DFT results

1. cubic sodium tetraselenoantimonate, ion: Na, by: vacancy: the learned potential PET-MAD (on structures that it relaxed and DFT didn't) Em for Na vacancy migration (ML potential) 0.04 eV, ML-potential V_Na diffusion barrier E_mig for transport in all three directions 0.04 eV
2. Na2ZnSn2S6 (Fdd2), ion: Na, by: vacancy, directions: 1: a learned potential (on structures that it relaxed and DFT didn't) Em for Na vacancy migration (ML potential) 0.25 eV
3. NaYCl4 (P2/m), ion: Na, by: vacancy, directions: 1: a learned potential (on structures that it relaxed and DFT didn't) Em for Na vacancy migration (ML potential) 0.40 eV
4. sodium lanthanum oxide (NaLaO2) (I41/amd), ion: Na, by: vacancy: the learned potential PET-MAD (on structures that it relaxed and DFT didn't) Em for Na vacancy migration (ML potential) 0.66 eV, ML-potential V_Na diffusion barrier E_mig for transport in all three directions 0.66 eV
5. Na2BiSbSe4 (P2/m), ion: Na, by: vacancy: the learned potential PET-MAD (on structures that it relaxed and DFT didn't) Em for Na vacancy migration (ML potential) 0.77 eV
6. sodium hexafluorohafnate(IV) (Na2HfF6) (Fddd), ion: Na, by: vacancy: the learned potential PET-MAD (on structures that it relaxed and DFT didn't) Em for Na vacancy migration (ML potential) 0.15 eV, ML-potential V_Na diffusion barrier E_mig for transport in all three directions 0.29 eV